Calculated properties

According to DFT (r2SCAN), SiGe (F-43m) with P on 1.56% of the Ge sites (3.7×10²⁰ cm⁻³) (ordered alloy, periodic array of neutral dopants, at the undoped r2SCAN lattice, no spin-orbit coupling) (remark: not checked against measurements) has a doped-to-undoped band velocity ratio at the Fermi surface, corrected for supercell band folding of 0.97, a Bloch spectral weight of the unfolded band at the Fermi level E_F of 90 %, a phosphorus admixture in the band at the Fermi energy of 4.0 % and a projected weight of the undoped band on the atom to be replaced, at the Fermi surface of 0.8 %.

At the LAK on r²SCAN geometries level, ZnO (space group P6_3mc) doped with 5.9×10²⁰ cm⁻³ of Se replacing 1.39% of the O atoms (periodic dopants in the neutral charge state, lattice vectors of the r2SCAN-relaxed undoped host, spin-orbit effects omitted) (remark: not checked against measurements) shows a ratio of doped to pristine conduction band velocity where E_F would lie with one electron per dopant, corrected for the array's zone folding of 1, a Bloch spectral weight of the unfolded CB where E_F would lie if each dopant donated one electron of 97 %, a Se character of the CB (at E_F for 1 e⁻ per dopant) of 0.9 % and a projected weight of the undoped conduction band on the atom to be replaced, at the level one electron per dopant would reach of 0.7 %.

According to LAK on r²SCAN geometries, Ta-doped InGaZnO4 (R3m, 11.1% of Ga sites substituted, 1.4×10²¹ cm⁻³) (crystalline, Ga and Zn in distinct layers, ordered neutral dopants, lattice constants fixed at pristine r2SCAN values, SOC neglected) (remark: not checked against measurements) has a doped-to-undoped band velocity ratio at the Fermi surface, corrected for supercell band folding of 0.98, a Bloch spectral weight of the unfolded band at the Fermi level E_F of 94 %, a tantalum admixture in the band at the Fermi energy of 2.8 % and a projected weight of the undoped band on the atom to be replaced, at the Fermi surface of 2.0 %.

At the LAK on r²SCAN geometries level, Si-substituted β-Ga2O3 (C2/m, Si on Ga sites, Si/(Si+Ga) = 4.17 at.%, 1.6×10²¹ cm⁻³) (periodic neutral impurity centers of C_1h symmetry, 4 O in the first coordination shell, pristine r2SCAN lattice vectors, non-SOC calculation) (remark: not checked against measurements) shows a doped-to-undoped band velocity ratio at the Fermi surface, corrected for supercell band folding of 0.99, a Bloch spectral weight of the unfolded band at the Fermi level E_F of 98 %, a silicon admixture in the band at the Fermi energy of 0.8 % and a projected weight of the undoped band on the atom to be replaced, at the Fermi surface of 2.1 %.

At the DFT (r2SCAN) level, Si3Ge (P-4m2) with In on 2.08% of the Ge sites (2.5×10²⁰ cm⁻³) (ordered alloy, periodic array of neutral dopants, at the undoped r2SCAN lattice, no spin-orbit coupling) (remark: not checked against measurements) shows a doped-to-undoped band velocity ratio at the Fermi surface, corrected for supercell band folding of 0.95, a Bloch spectral weight of the unfolded band at the Fermi level E_F of 83 %, an indium admixture in the band at the Fermi energy of 4.3 % and a projected weight of the undoped band on the atom to be replaced, at the Fermi surface of 0.7 %.

At the HSE06 on r²SCAN geometries level, heavily boron-doped 3C-SiC (F-43m, doping concentration 1.5×10²¹ cm⁻³, 3.12% C-site substitution) (periodic dopants in the neutral charge state, lattice vectors of the r2SCAN-relaxed undoped host, spin-orbit effects omitted) (remark: not checked against measurements; its carriers are neither clearly free nor bound) shows a band velocity relative to the undoped band's (corrected for the array's band folding, valence band, at the level that one hole per dopant would reach) of 0.99, a spectral weight kept by the valence band after unfolding, at the nominal E_F for one hole per dopant of 63 %, a share of the band on B (valence band, at the level that one hole per dopant would reach) of 14 % and a share of the band on the replaced atom before doping (valence band, at the level that one hole per dopant would reach) of 2.3 %.

According to TASK on r²SCAN geometries, crystalline Si3Ge (P-4m2) with 3.8×10²⁰ cm⁻³ of As impurities at 3.12% Ge-site occupancy (periodically doped ordered alloy, neutral impurities, r2SCAN cell parameters from before doping, excluding SOC) (remark: not checked against measurements) has a doped-to-undoped band velocity ratio at the Fermi surface, corrected for supercell band folding of 1.01, a Bloch spectral weight of the unfolded band at the Fermi level E_F of 90 %, an arsenic admixture in the band at the Fermi energy of 5.0 % and a projected weight of the undoped band on the atom to be replaced, at the Fermi surface of 1.3 %.

According to LAK on r²SCAN geometries, substitutional Ge_(1−x)As_x (Fd-3m, x = 3.12%, [As] = 1.4×10²¹ cm⁻³) (regularly spaced neutral dopants, constrained to the pristine r2SCAN cell, no SO coupling, CBM assigned to the L point) (remark: not checked against measurements) has a doped-to-undoped band velocity ratio at the Fermi surface, corrected for supercell band folding of 0.99, a Bloch spectral weight of the unfolded band at the Fermi level E_F of 84 %, an arsenic admixture in the band at the Fermi energy of 8.1 % and a projected weight of the undoped band on the atom to be replaced, at the Fermi surface of 3.1 %.

According to TASK on r²SCAN geometries, SnO2:Ti (P42/mnm, 6.25% of the Sn sublattice, [Ti] = 1.7×10²¹ cm⁻³) (periodic dopants in the neutral charge state, lattice vectors of the r2SCAN-relaxed undoped host, spin-orbit effects omitted) (remark: not checked against measurements) has a ratio of doped to pristine conduction band velocity where E_F would lie with one electron per dopant, corrected for the array's zone folding of 0.97, a Bloch spectral weight of the unfolded CB where E_F would lie if each dopant donated one electron of 89 %, a Ti character of the CB (at E_F for 1 e⁻ per dopant) of 3.9 % and a projected weight of the undoped conduction band on the atom to be replaced, at the level one electron per dopant would reach of 3.3 %.

At the HSE06 on r²SCAN geometries level, the F-43m SiGe host with nitrogen incorporated at 3.7% of the silicon lattice positions (8.7×10²⁰ cm⁻³) (periodically doped ordered alloy, neutral impurities, r2SCAN cell parameters from before doping, excluding SOC) (remark: not checked against measurements) shows a ratio of doped to pristine conduction band velocity where E_F would lie with one electron per dopant, corrected for the array's zone folding of 0.91, a Bloch spectral weight of the unfolded CB where E_F would lie if each dopant donated one electron of 60 %, a N character of the CB (at E_F for 1 e⁻ per dopant) of 11 % and a projected weight of the undoped conduction band on the atom to be replaced, at the level one electron per dopant would reach of 1.7 %.

At the TASK on r²SCAN geometries level, heavily tellurium-doped 3C-SiC (F-43m, doping concentration 3.0×10²¹ cm⁻³, 6.25% C-site substitution) (periodic dopants in the neutral charge state, lattice vectors of the r2SCAN-relaxed undoped host, spin-orbit effects omitted) (remark: not checked against measurements; the mass is rough, as the band is strongly mixed) shows a doped-to-undoped band velocity ratio at the Fermi surface, corrected for supercell band folding of 1.01.

At the HSE06 on r²SCAN geometries level, Se-substituted β-Ga2O3 (C2/m, Se on O sites, Se/(Se+O) = 2.78 at.%, 1.6×10²¹ cm⁻³) (periodic array of neutral dopants, site beside 3 Ga (1 of them tetrahedral), at the undoped r2SCAN lattice, no spin-orbit coupling) (remark: not checked against measurements) shows a ratio of doped to pristine conduction band velocity where E_F would lie with one electron per dopant, corrected for the array's zone folding of 1.01, a Bloch spectral weight of the unfolded CB where E_F would lie if each dopant donated one electron of 94 %, a Se character of the CB (at E_F for 1 e⁻ per dopant) of 2.0 % and a projected weight of the undoped conduction band on the atom to be replaced, at the level one electron per dopant would reach of 1.5 %.